Calculated properties

At the r2SCAN with HSE06 band edges level, the point defect Pt_Y in YAl3N4 in Cm, monoclinic (an ordered alloy) (remark: such peaks were too low in GaN) shows an emission peak energy for radiative electron capture in charge state +1 of 1.42 eV. At the r2SCAN+rVV10 with HSE06 band edges level, the point defect Ta_i in ordered Mg0.5Zn0.5Se in P-4m2, tetragonal (an ordered alloy) (remark: a lower state may be missing; such peaks were too low in GaN) shows an emission peak energy for radiative hole capture in charge state +1 of 1.39 eV. At the r2SCAN+rVV10 with HSE06 band edges level, the point defect Co_Cd in ordered Mg0.75Cd0.25Te in P-43m, cubic (an ordered alloy) (remark: such peaks were too low in GaN; this method missed its lab check on levels) shows an emission peak energy for radiative hole capture in charge state -1 of 2.00 eV. At the r2SCAN with HSE06 band edges level, the point defect Mn_In in ordered In0.5Al0.5P in P-4m2, tetragonal (remark: such peaks were too low in GaN; this method missed its lab check on levels) shows an emission peak energy for radiative electron capture in charge state 0 of 1.34 eV.